Computed values

According to PET-MAD-S 1.6 (machine-learned potential), tetragonal Ag$_{4}$BaN$_{2}$ (I4$_{1}$/amd) has an enthalpy of formation of 0.3 eV atom⁻¹.
At the PW91 level, orthorhombic Fe$_{3}$Pt$_{4}$Ni$_{5}$ (Pmmm) (remark: doubtful: it includes the strain energy of another functional's geometry) shows an enthalpy of formation of -0.1 eV atom⁻¹.
At the PBEsol level, a nanosheet of ordered W$_{0.5}$Mo$_{0.5}$S$_{2}$ (+6% uniaxial strain in its plane, at right angles to a shortest lattice vector) shows a lowest optical-branch frequency at the BZ center (negative for an imaginary mode) of 130.6 cm^-1.
According to LDA, WMoGeSi3 (P4mm) (+1.2% biaxial strain in the (001) plane) has a volume of 14 A^3/atom.
At the PBE level, SiZr3O8 (Pmmm) shows a theoretical energy band gap of 1.5 eV.
At the WC level, hexagonal Li$_{2}$Zn (P6/mmm) shows a density of states within about 0.2 eV of the Fermi energy of 0.435 states/eV per atom.
According to PET-MAD-S 1.6 (machine-learned potential), orthorhombic ordered AlAs$_{0.75}$Sb$_{0.25}$ (Pmm2) (-0.8% biaxial strain in the (100) plane) (remark: without LO-TO splitting) has a maximum zone-center phonon frequency (no LO-TO splitting) of 377 cm^-1.
According to rev-vdW-DF2, orthorhombic SnBr$_{2}$ (Pnma) (-1.2% biaxial strain in the (001) plane) has a distance from bromine to the furthest atom in its first coordination sphere of 2.921 Å and a strain along the (001) plane normal of 1.482 %.
According to LDA, orthorhombic Cs$_{2}$Se$_{3}$ (Cmc2$_{1}$) has a harmonic mean of the directional hole effective masses of 1.193 mₑ.
According to PBE, hexagonal Ti$_{3}$C$_{2}$Ge (P6$_{3}$/mmc) (-3% uniaxial strain along [1-100]) has a density of states within about 0.4 eV of the Fermi energy of 0.313 states/eV per atom.
According to PBEsol, tetragonal Pb$_{3}$S$_{2}$Se (I4/mmm) (+1% uniaxial strain along [001]) has a volume of 27 A^3/atom.
According to r²SCAN0, orthorhombic LiCr$_{3}$O$_{8}$ (Pnnm) (+2% uniaxial strain along [001]) (remark: not the ground state) has a theoretical energy band gap of 4.0 eV.